Relaxed structures from a DFT study of a Ga vacancy near the interface of Al2O3 on In0.5Ga0.5As(110)

They can include metastable forms and reference structures, such as a clean host or a free molecule. Learned potentials proposed many of the starting structures, and made any amorphous part.

A periodic cell (Al60As54Ga29H4In24O90, net moment 1 μB), relaxed in r2SCAN:
261
Lattice="11.849 0 0 0 12.4576 0 0.4713 -0.3127 30.4117" pbc="T T T"
As 1.649 4.146 0.121
As 1.617 8.259 0.168
As 7.352 8.283 0.176
As 1.621 0.001 0.307
As 7.812 4.162 0.422
Ga 3.083 6.221 0.47
Ga 9.061 1.917 0.647
Ga 8.886 6.474 0.662
Ga 8.934 10.042 0.729
Ga 2.757 2.116 0.848
Ga 2.726 10.319 0.81
As 7.722 12.294 0.793
H 8.528 12.31 2.076
In 0.217 4.152 2.338
In 0.276 8.238 2.431
In 6.099 4.195 2.474
In 6.057 8.24 2.469
In 0.16 12.374 2.499
As 4.454 2.135 2.602
As 10.48 2.05 2.626
As 4.427 6.198 2.563
As 10.433 6.222 2.553
As 4.39 10.279 2.605
As 10.443 10.256 2.641
In 5.837 12.414 2.688
As 1.716 4.143 4.54
As 1.708 -0.034 4.636
Ga 8.948 2.043 4.611
As 7.654 4.146 4.588
Ga 9.044 6.219 4.64
As 1.737 8.236 4.615
As 7.628 8.265 4.593
Ga 3.064 2.065 4.676
Ga 3.137 6.182 4.653
Ga 3.058 10.327 4.697
Ga 9.002 10.334 4.664
As 7.59 12.408 4.663
As 10.383 2.102 6.646
In 0.127 -0.026 6.743
As 4.447 2.013 6.726
In 6.04 4.083 6.658
In 0.181 4.162 6.658
As 4.452 6.164 6.741
As 10.383 6.197 6.718
In 6.058 8.245 6.714
In 0.115 8.281 6.677
As 4.44 10.324 6.735
As 10.364 10.363 6.72
In 6.052 -0.064 6.797
As 7.684 4.132 8.734
As 7.716 0.04 8.801
Ga 3.054 2.04 8.777
As 1.661 4.077 8.816
Ga 3.044 6.149 8.79
Ga 9.064 6.208 8.836
As 1.696 8.25 8.771
As 7.692 8.271 8.781
Ga 3.042 10.341 8.783
Ga 9.013 10.394 8.812
As 1.669 -0.019 8.853
As 9.364 2.309 8.894
In 6.056 -0.013 10.824
In 11.721 3.517 10.765
As 4.489 6.128 10.796
In 6.062 8.222 10.831
As 4.5 10.323 10.771
As 10.445 10.502 10.827
In 11.851 0.43 10.924
As 4.412 2.006 10.887
In 6.069 4.018 10.851
As 10.464 6 10.879
In 11.936 8.259 10.856
As 1.682 4.032 12.825
Ga 3.073 6.097 12.817
Ga 3.152 10.316 12.815
Ga 8.983 10.343 12.805
As 1.769 -0.081 12.879
Ga 9.065 6.175 12.916
As 1.771 8.23 12.872
As 7.653 8.226 12.918
As 7.591 -0.039 12.979
Ga 3.101 2.013 13.033
As 7.623 4.122 12.992
Ga 8.786 2.016 13.396
As 10.28 10.27 14.848
As 4.583 10.372 14.831
In 11.901 12.295 14.833
As 4.382 6.15 14.931
In 11.978 8.311 14.922
In 0.243 4.12 14.994
As 10.448 6.163 14.993
In 6.024 8.196 15.002
As 10.523 2.021 15.072
As 4.473 1.995 15.156
In 6.018 4.085 15.152
In 6.22 -0.03 15.31
Ga 2.646 6.455 16.67
Ga 3.061 10.332 16.725
As 1.626 -0.087 16.92
Ga 8.922 10.239 16.903
Ga 2.817 2.037 17.013
As 7.949 3.806 16.998
Ga 9.029 6.005 17.003
As 1.424 8.497 17.129
As 7.574 8.042 17.156
As 1.518 4.266 17.305
As 7.808 -0.054 17.427
Ga 9.648 1.692 17.396
H 4.041 10.471 17.962
H 7.148 3.999 18.271
O 3.603 6.626 18.319
O 10.332 9.98 18.274
O 10.855 2.819 18.482
O 3.41 1.437 18.902
O 9.987 5.532 18.867
O 10.484 0.492 19.015
O 4.98 4.051 19.139
Al 11.367 4.444 19.11
Al 10.982 11.335 19.19
Al 2.114 0.131 19.285
Al 3.784 5.267 19.396
Al 3.862 7.83 19.575
Al 7.04 8.423 19.605
O 5.162 9.009 19.569
Al 9.74 9.089 19.709
O 8.046 9.855 19.673
O 0.786 11.174 19.728
O 8.764 7.646 19.872
Al 11.194 1.823 19.983
Al 4.027 2.669 19.996
O 6.267 11.55 20.065
O 2.772 4.065 20.236
O 3.197 11.262 20.24
O 1.12 1.345 20.285
Al 9.001 6.013 20.254
O 2.295 8.35 20.345
Al 4.854 10.596 20.318
O 5.943 2.282 20.409
Al 6.245 4 20.392
O 0.711 5.687 20.405
O 7.347 5.373 20.536
O 4.511 6.481 20.527
Al 1.879 10.094 20.528
O 11.287 8.534 20.652
O 10.068 10.74 20.747
Al 6.316 0.659 20.761
O 10.966 3.6 20.764
Al 8.094 11.179 20.756
Al 0.785 7.382 20.892
O 8.05 0.508 21.101
O 6.691 7.93 21.382
Al 1.655 4.595 21.5
Al 5.933 6.304 21.605
O 10.673 1.169 21.685
O 3.558 2.134 21.684
Al 1.871 1.768 21.813
O 5.445 4.48 21.918
O 9.823 5.919 21.878
Al 11.175 9.943 21.962
O 5.247 0.398 22.082
O 1.185 9.954 22.148
O 4.972 10.17 22.095
Al 9.013 1.387 22.23
Al 10.211 4.188 22.257
O 7.756 10.465 22.386
O 1.146 3.182 22.54
Al 6.45 9.237 22.539
O 8.747 3.122 22.607
O 2.619 5.426 22.719
O 0.565 7.065 22.704
O 1.422 0.48 22.972
Al 4.827 1.958 23.008
Al 10.625 7.14 23.005
Al 11.474 0.407 23.063
O 5.195 6.577 23.176
O 10.415 8.869 23.166
Al 4.757 11.587 23.236
Al 4.319 5.013 23.34
O 11.03 11.228 23.29
O 8.935 0.418 23.712
O 11.133 4.375 23.736
Al 1.963 9.653 23.711
O 2.888 8.169 23.819
O 6.452 1.948 23.898
Al 1.96 6.608 23.916
Al 7.954 11.363 23.942
Al 7.597 3.284 24.111
O 4.276 3.404 24.058
O 3.21 10.876 24.138
O 4.092 0.716 24.165
O 6.13 8.726 24.175
O 6.256 11.665 24.19
Al 0.469 2.982 24.32
O 11.181 1.544 24.373
Al 4.523 7.639 24.403
Al 2.349 0.554 24.501
O 6.94 4.748 24.643
O 10.128 6.709 24.63
Al 10.712 10.022 24.59
O 3.59 6.018 24.913
O 0.692 9.666 24.905
O 2.065 2.226 24.974
O 8.857 10.249 24.95
Al 9.5 1.258 25.234
Al 5.997 0.639 25.285
O 8.823 2.903 25.348
Al 11.234 5.328 25.276
O 0.904 6.393 25.393
Al 3.694 2.785 25.596
O 12.093 3.832 25.877
Al 6.552 8.509 25.894
O 7.722 0.451 25.965
Al 3.33 11.015 25.977
O 2.056 -0.215 26.051
O 7.524 7.013 26.067
O 4.818 8.174 26.124
Al 9.274 7.032 26.162
O 5.021 1.797 26.346
Al 6.856 5.309 26.274
O 4.937 11.47 26.31
O 10.771 10.321 26.36
Al 3.778 5.605 26.645
O 2.99 3.983 26.753
O 10.193 5.643 26.769
O 2.52 9.701 26.823
Al 0.651 9.945 26.764
Al 8.983 10.097 26.782
O 10.088 1.405 26.883
O 7.135 9.819 26.921
O 5.375 5.427 27.062
Al 1.18 6.82 27.142
Al 8.988 3.047 27.151
Al 1.322 3.667 27.284
O 9.451 8.372 27.289
O 2.899 6.958 27.435
O 7.737 4.309 27.472
Al 3.737 8.56 27.522
O 12.145 8.277 27.579
Al 7.926 0.337 27.733
Al 5.761 10.733 27.697
Al 1.762 0.309 27.837
O 0.947 1.964 27.825
O 0.737 5.279 27.955
O 0.497 11.448 27.962
O 9.079 11.46 27.981
Al 4.967 1.214 28.095
O 3.401 0.549 28.249
Al 11.088 1.847 28.246
O 6.286 -0.123 28.305
O 8.037 1.992 28.268
O 10.407 3.499 28.315
Al 10.851 5.206 28.36
O 4.737 9.582 28.482
Al 10.666 8.253 28.627
Al 6.952 3.329 28.848
Al 10.725 11.477 28.794
O 5.429 2.581 29.03
O 10.507 6.606 29.356
O 10.698 0.703 29.507
O 10.586 9.81 29.497
H 4.628 5.912 29.735

A periodic cell (Al60As54Ga29H4In24O90, charge -1), relaxed in r2SCAN:
261
Lattice="11.849 0 0 0 12.4576 0 0.4713 -0.3127 30.4117" pbc="T T T"
As 1.702 4.134 0.121
As 1.643 8.198 0.185
As 7.363 8.283 0.217
As 1.701 12.445 0.248
As 7.805 4.163 0.451
Ga 3.154 6.179 0.51
Ga 9.072 1.927 0.635
Ga 8.888 6.462 0.7
Ga 2.826 2.114 0.84
Ga 8.946 10.046 0.762
Ga 2.735 10.277 0.791
As 7.731 12.293 0.793
H 8.526 12.361 2.083
In 0.263 4.12 2.348
In 0.273 8.226 2.445
In 0.218 12.379 2.432
In 6.057 8.226 2.513
As 10.514 2.026 2.556
As 4.496 2.122 2.615
In 6.208 4.138 2.606
As 4.484 6.143 2.627
As 10.454 6.185 2.572
As 4.335 10.247 2.639
As 10.468 10.266 2.656
In 5.809 12.358 2.658
Ga 3.047 2.085 4.644
As 1.684 4.153 4.599
As 1.733 8.247 4.644
As 7.683 8.194 4.607
As 7.576 12.335 4.609
As 1.632 0.037 4.656
As 7.851 3.925 4.682
Ga 9.068 6.102 4.682
Ga 3.124 6.17 4.678
Ga 9.006 10.297 4.706
Ga 2.991 10.389 4.735
Ga 9.284 1.723 4.752
In 11.473 0.826 6.351
In 6.056 0.013 6.729
As 4.421 2.061 6.741
In 11.936 3.723 6.727
In 6.118 4.057 6.659
As 10.473 6.051 6.728
As 4.509 6.158 6.735
In 6.054 8.272 6.669
In 11.904 8.324 6.669
As 4.458 10.372 6.731
As 10.468 10.61 6.679
As 1.524 0.072 8.51
As 1.705 8.307 8.726
As 7.691 8.291 8.736
Ga 9.077 10.397 8.699
Ga 2.963 10.465 8.699
Ga 3.006 2.039 8.809
As 9.146 2.056 8.756
As 1.732 4.163 8.77
Ga 3.084 6.224 8.757
Ga 9.072 6.192 8.759
As 7.635 0.026 8.879
As 7.654 4.081 8.854
In 12.008 -0.018 10.731
As 4.431 10.375 10.722
In 11.988 4.137 10.838
As 4.476 6.219 10.802
In 6.06 8.302 10.795
In 11.976 8.3 10.819
As 10.361 10.38 10.817
In 5.992 0.008 10.942
As 4.392 2.051 10.899
As 10.324 2.057 10.947
In 6.012 4.101 10.926
As 10.376 6.206 10.885
Ga 3.106 6.204 12.845
Ga 3.152 10.36 12.814
Ga 8.927 10.381 12.829
As 1.73 -0.051 12.87
As 1.745 4.12 12.94
Ga 8.988 6.214 12.944
As 1.752 8.29 12.886
As 7.602 8.274 12.929
As 7.573 0.001 13.028
Ga 3.092 2.031 13.006
Ga 8.92 2.066 13.015
As 7.583 4.156 13.036
In 11.851 -0.096 14.829
As 4.554 10.418 14.849
In 11.956 8.352 14.932
As 10.262 10.31 14.851
As 10.453 2.068 14.971
In 12.034 4.131 15.032
As 4.36 6.193 14.972
As 10.426 6.203 14.991
In 5.992 8.244 15.017
In 5.974 4.113 15.142
As 4.435 2.015 15.156
In 6.218 0.008 15.318
Ga 2.605 6.475 16.687
Ga 3.024 10.344 16.729
As 1.585 -0.074 16.917
Ga 8.917 10.28 16.916
Ga 2.788 2.039 17.016
As 7.912 3.855 16.985
Ga 9.014 6.045 17
As 7.56 8.079 17.157
As 1.387 8.513 17.151
Ga 9.579 1.797 17.287
As 1.489 4.273 17.322
As 7.81 -0.002 17.447
H 4.004 10.484 17.967
H 7.187 3.992 18.311
O 3.581 6.627 18.327
O 10.323 9.976 18.28
O 10.806 2.804 18.455
O 3.394 1.435 18.899
O 9.973 5.532 18.861
O 10.459 0.466 19.049
O 4.974 4.045 19.137
Al 11.334 4.421 19.09
Al 10.977 11.328 19.2
Al 2.096 0.127 19.283
Al 3.78 5.263 19.395
Al 3.855 7.827 19.582
Al 7.032 8.424 19.608
O 5.151 9.009 19.571
Al 9.734 9.084 19.716
O 8.041 9.853 19.678
O 0.786 11.163 19.728
O 8.756 7.642 19.875
Al 11.16 1.803 19.965
Al 4.016 2.662 19.997
O 6.261 11.543 20.067
O 2.77 4.062 20.237
O 3.191 11.261 20.247
O 1.101 1.344 20.276
Al 8.997 6.008 20.258
Al 4.846 10.594 20.326
O 5.929 2.276 20.415
Al 6.238 3.993 20.392
O 0.709 5.684 20.421
O 2.293 8.345 20.355
O 7.342 5.367 20.54
O 4.512 6.476 20.524
Al 1.877 10.089 20.536
O 10.938 3.588 20.742
O 11.284 8.522 20.657
Al 6.306 0.651 20.762
O 10.063 10.721 20.759
Al 8.094 11.177 20.76
Al 0.783 7.375 20.905
O 8.037 0.503 21.112
O 6.684 7.926 21.383
Al 1.655 4.591 21.502
Al 5.929 6.297 21.606
O 10.664 1.173 21.695
O 3.541 2.125 21.682
Al 1.851 1.761 21.807
O 5.439 4.476 21.917
O 9.821 5.909 21.88
Al 11.17 9.928 21.97
O 5.226 0.384 22.076
O 4.966 10.159 22.099
Al 9.004 1.384 22.235
O 1.181 9.943 22.154
Al 10.21 4.175 22.254
O 7.754 10.456 22.388
O 1.131 3.178 22.532
Al 6.446 9.231 22.543
O 8.739 3.119 22.609
O 2.618 5.417 22.724
O 0.563 7.059 22.717
O 1.409 0.472 22.968
Al 4.814 1.945 23.005
Al 10.623 7.125 23.015
Al 11.46 0.397 23.067
O 5.192 6.57 23.176
O 10.408 8.853 23.171
Al 4.747 11.577 23.24
Al 4.319 5.003 23.346
O 11.026 11.215 23.296
O 8.934 0.409 23.712
O 11.126 4.363 23.739
Al 1.96 9.64 23.718
O 2.887 8.156 23.824
O 6.447 1.935 23.883
Al 1.957 6.596 23.926
Al 7.952 11.354 23.945
Al 7.585 3.275 24.113
O 4.269 3.391 24.053
O 3.204 10.867 24.139
O 4.083 0.707 24.166
O 6.13 8.714 24.178
O 6.254 11.66 24.179
Al 0.465 2.969 24.323
O 11.173 1.535 24.377
Al 4.521 7.627 24.407
Al 2.337 0.537 24.501
O 6.917 4.733 24.65
O 10.125 6.693 24.638
Al 10.708 10.006 24.594
O 3.592 6.003 24.914
O 0.686 9.644 24.905
O 2.06 2.213 24.963
O 8.853 10.237 24.95
Al 9.489 1.251 25.235
Al 5.997 0.626 25.284
O 8.811 2.896 25.349
Al 11.234 5.311 25.285
O 0.904 6.377 25.402
Al 3.691 2.765 25.592
O 12.096 3.817 25.881
Al 6.55 8.49 25.898
O 2.039 -0.232 26.048
O 7.722 0.44 25.961
Al 3.325 11.013 25.986
O 7.522 6.993 26.068
O 4.818 8.154 26.126
Al 9.272 7.011 26.173
O 5.037 1.797 26.334
Al 6.849 5.292 26.285
O 4.943 11.455 26.292
O 10.766 10.296 26.361
Al 3.774 5.587 26.649
O 2.988 3.965 26.748
O 10.191 5.622 26.775
O 2.522 9.682 26.816
Al 0.65 9.923 26.767
Al 8.98 10.077 26.784
O 10.075 1.395 26.879
O 7.132 9.802 26.917
O 5.369 5.417 27.071
Al 8.983 3.036 27.158
Al 1.177 6.801 27.157
Al 1.323 3.647 27.296
O 9.446 8.353 27.293
O 2.898 6.941 27.435
O 7.735 4.3 27.483
Al 3.735 8.544 27.524
O 12.141 8.259 27.583
Al 7.935 0.327 27.733
Al 5.761 10.725 27.689
O 0.948 1.942 27.823
Al 1.762 0.28 27.869
O 0.732 5.259 27.961
O 0.502 11.408 27.956
O 9.076 11.441 27.972
Al 4.981 1.21 28.083
O 3.419 0.537 28.187
Al 11.088 1.823 28.239
O 6.29 -0.132 28.29
O 8.033 1.982 28.273
O 10.408 3.479 28.313
Al 10.846 5.187 28.373
O 4.738 9.575 28.471
Al 10.66 8.235 28.638
Al 10.727 11.446 28.786
Al 6.955 3.322 28.875
O 5.429 2.571 29.03
O 10.503 6.591 29.36
O 10.717 0.659 29.473
O 10.586 9.79 29.497
H 4.702 5.905 29.779

A periodic cell (Al60As54Ga29H4In24O90, charge -1), relaxed in r2SCAN:
261
Lattice="11.849 0 0 0 12.4576 0 0.4713 -0.3127 30.4117" pbc="T T T"
As 1.69 4.146 0.133
As 1.643 8.25 0.199
As 7.391 8.278 0.206
As 1.667 12.451 0.298
As 7.823 4.162 0.445
Ga 3.122 6.215 0.497
Ga 9.091 1.919 0.644
Ga 8.919 6.464 0.691
Ga 8.971 10.042 0.757
Ga 2.756 10.313 0.83
As 7.754 12.291 0.823
Ga 2.794 2.115 0.863
H 8.568 12.329 2.101
In 0.271 4.154 2.36
In 6.129 4.188 2.529
In 0.316 8.232 2.475
In 6.081 8.229 2.495
In 0.212 12.368 2.5
As 10.537 2.048 2.58
As 4.484 2.126 2.622
As 4.45 6.188 2.601
As 10.465 6.214 2.587
As 4.418 10.269 2.629
As 10.479 10.254 2.674
In 5.869 12.402 2.732
Ga 9.127 2.035 4.636
As 1.722 4.138 4.593
As 7.709 4.097 4.619
As 7.647 8.254 4.618
As 1.754 12.408 4.642
As 7.65 -0.023 4.678
Ga 3.084 2.068 4.691
Ga 3.17 6.156 4.705
Ga 9.046 6.193 4.673
As 1.776 8.231 4.674
Ga 3.11 10.329 4.74
Ga 9.006 10.331 4.697
In 11.915 3.993 6.644
In 11.915 0.078 6.661
In 6.153 4.037 6.747
In 6.084 8.243 6.748
In 11.919 8.256 6.685
As 10.379 10.381 6.74
In 6.128 0.026 6.819
As 4.46 2.039 6.76
As 10.223 2.031 6.787
As 4.517 6.13 6.79
As 10.376 6.142 6.751
As 4.517 10.364 6.786
As 1.665 -0.007 8.761
Ga 3.047 2.052 8.806
As 1.632 4.075 8.778
Ga 3.005 6.151 8.774
As 1.667 8.257 8.758
As 7.716 8.264 8.825
Ga 3.015 10.35 8.769
Ga 9.058 6.131 8.88
Ga 9.061 10.406 8.853
As 7.662 0.042 8.991
As 7.667 4.027 8.962
As 9.081 2.046 9.787
As 4.376 6.218 10.817
In 6.031 8.246 10.839
As 4.397 10.297 10.798
In 11.936 0.431 10.853
As 4.386 2.033 10.917
In 11.89 3.579 10.888
In 5.933 4.146 10.933
As 10.45 5.984 10.923
In 11.927 8.261 10.862
As 10.448 10.536 10.881
In 5.928 -0.073 10.962
Ga 8.747 2.061 12.528
Ga 8.895 10.398 12.82
As 1.713 -0.045 12.914
As 1.721 4.079 12.928
Ga 3.029 6.179 12.864
Ga 8.963 6.161 12.918
As 1.694 8.27 12.925
As 7.611 8.252 12.93
Ga 3.082 10.336 12.86
As 7.5 -0.025 13.038
Ga 3.083 2.018 13.043
As 7.495 4.164 13.028
As 10.302 2.087 14.699
In 11.774 -0.032 14.824
As 10.23 10.328 14.849
In 11.877 8.34 14.948
As 4.507 10.405 14.882
In 11.972 4.063 14.986
As 4.305 6.195 14.982
As 10.393 6.171 14.968
In 5.966 8.234 15.01
In 5.898 4.107 15.13
As 4.414 1.987 15.182
In 6.196 -0.012 15.358
Ga 2.543 6.466 16.7
Ga 2.932 10.315 16.735
As 1.515 -0.078 16.921
As 7.85 3.902 16.942
Ga 8.922 10.289 16.925
Ga 9.46 1.897 17.05
Ga 2.747 2.019 17.013
Ga 8.986 6.071 16.968
As 7.542 8.097 17.15
As 1.305 8.482 17.165
As 1.427 4.242 17.294
As 7.834 0.025 17.45
H 3.88 10.426 18.003
H 7.227 3.926 18.325
O 3.55 6.628 18.326
O 10.33 9.951 18.285
O 10.703 2.719 18.355
O 9.939 5.511 18.807
O 3.388 1.435 18.885
Al 11.237 4.322 18.948
O 10.412 0.394 19.135
O 4.983 4.054 19.12
Al 11.002 11.296 19.203
Al 2.091 0.129 19.275
Al 3.789 5.271 19.393
Al 3.865 7.839 19.567
Al 7.042 8.432 19.601
O 5.163 9.022 19.566
Al 9.746 9.075 19.729
O 8.054 9.856 19.683
O 0.811 11.147 19.73
Al 11.118 1.767 19.919
O 8.765 7.635 19.858
Al 4.024 2.662 19.977
O 6.275 11.552 20.052
O 1.083 1.348 20.246
O 2.79 4.061 20.224
Al 9.011 6.002 20.233
Al 4.863 10.606 20.327
O 3.213 11.29 20.268
O 5.932 2.281 20.403
Al 6.245 4 20.377
O 2.324 8.374 20.364
O 7.354 5.37 20.529
O 0.776 5.73 20.463
O 4.537 6.487 20.504
O 10.909 3.578 20.646
Al 1.913 10.108 20.557
Al 6.325 0.658 20.749
O 11.292 8.511 20.685
O 10.074 10.692 20.776
Al 8.132 11.186 20.757
Al 0.82 7.399 20.926
O 8.049 0.509 21.12
O 6.702 7.934 21.378
Al 1.686 4.612 21.488
Al 5.947 6.306 21.594
O 10.675 1.211 21.71
O 3.541 2.12 21.666
Al 1.842 1.773 21.77
O 9.851 5.909 21.849
O 5.452 4.484 21.908
Al 11.184 9.924 21.982
O 5.253 0.397 22.073
O 4.987 10.17 22.101
Al 9.013 1.4 22.235
Al 10.244 4.171 22.2
O 1.195 9.95 22.164
O 7.768 10.469 22.389
O 1.127 3.192 22.499
Al 6.466 9.24 22.538
O 8.755 3.138 22.597
O 2.639 5.417 22.736
O 0.586 7.094 22.745
O 1.417 0.49 22.951
Al 4.825 1.957 22.984
Al 10.64 7.134 22.995
Al 11.469 0.409 23.061
O 5.208 6.583 23.165
O 10.418 8.862 23.191
Al 4.766 11.592 23.235
Al 4.34 5.014 23.34
O 11.04 11.226 23.3
O 8.944 0.424 23.716
O 11.137 4.369 23.708
Al 1.973 9.645 23.724
O 2.907 8.168 23.833
O 6.462 1.956 23.879
Al 1.975 6.606 23.924
Al 7.965 11.368 23.941
O 4.286 3.4 24.041
Al 7.606 3.296 24.101
O 3.214 10.882 24.134
O 4.097 0.721 24.154
O 6.151 8.724 24.176
O 6.267 11.676 24.188
Al 0.473 2.982 24.294
O 11.193 1.541 24.38
Al 4.543 7.637 24.404
Al 2.35 0.554 24.477
O 10.128 6.691 24.618
Al 10.72 10.023 24.601
O 6.924 4.744 24.653
O 2.071 2.23 24.947
O 3.62 6.016 24.918
O 0.701 9.664 24.916
O 8.867 10.261 24.958
Al 9.512 1.268 25.23
Al 6.018 0.66 25.269
O 8.83 2.913 25.344
Al 11.24 5.321 25.258
O 0.917 6.382 25.398
Al 3.701 2.778 25.576
O 12.099 3.829 25.856
Al 6.566 8.506 25.897
O 2.061 -0.205 26.036
O 7.729 0.466 25.966
Al 3.335 11.025 25.974
O 7.535 7.007 26.068
O 4.834 8.17 26.125
Al 9.287 7.023 26.157
O 5.034 1.802 26.332
Al 6.86 5.306 26.286
O 4.945 11.461 26.304
O 10.78 10.314 26.372
Al 3.793 5.601 26.65
O 3.001 3.978 26.736
O 10.21 5.639 26.763
O 2.534 9.704 26.821
Al 0.664 9.939 26.771
Al 8.991 10.093 26.788
O 10.093 1.41 26.879
O 7.146 9.815 26.924
O 5.386 5.431 27.085
Al 1.19 6.811 27.144
Al 8.996 3.046 27.152
Al 1.33 3.663 27.26
O 9.462 8.363 27.285
O 2.91 6.957 27.434
O 7.749 4.309 27.48
Al 3.75 8.56 27.519
O 12.159 8.271 27.583
Al 7.936 0.34 27.733
Al 5.768 10.734 27.693
Al 1.772 0.31 27.829
O 0.957 1.965 27.813
O 0.751 5.265 27.95
O 0.514 11.444 27.956
O 9.086 11.46 27.98
Al 4.98 1.218 28.083
O 3.413 0.554 28.223
Al 11.099 1.845 28.239
O 6.295 -0.122 28.298
O 8.052 1.992 28.276
O 10.418 3.497 28.311
Al 10.865 5.202 28.358
O 4.752 9.578 28.48
Al 10.675 8.247 28.63
Al 10.739 11.47 28.787
Al 6.969 3.33 28.864
O 5.444 2.582 29.021
O 10.526 6.601 29.354
O 10.718 0.692 29.489
O 10.601 9.807 29.493
H 4.675 5.929 29.77
